Simulation summary

Q: What does r²SCAN give for S in fcc Rh at the Σ = 11 symmetric tilt boundary, GB plane (113), rotation axis [1-10] (solute replacing Rh at 1.6 Å from the GB plane, coverage of 1 atom per 0.84 nm²) (remark: this method missed its lab check)?
A: The segregation energy relative to a substitutional site in bulk Rh (negative = favorable segregation) is -0.23 eV.